{"formula": "Nd3ON2", "sg": "P-3m1", "case": "(01-14) surface", "xc": "DFT (r2SCAN)", "surface energy [J/m²]": 1.06}